{"compound": "Cs2CdPbBr3Cl3", "space_group": "R-3m", "system": "2/2 superlattice", "method": "DFT (PBEsol)", "energy of formation [eV/atom]": -1.46}
{"compound": "sinoite (disilicon dinitride oxide)", "method": "PBE+D3(BJ)", "mean electron mass [m_e]": 0.46}
{"compound": "Zr2TaNbC2N2", "space_group": "Pc", "system": "2/2 superlattice", "method": "PET-OMat-S (machine-learned potential)", "bulk modulus [GPa]": 256}
{"compound": "Al3Ga3P4As2", "space_group": "Cm", "system": "2/2 superlattice", "method": "PBEsol+D3", "volume [Å³/atom]": 21.0}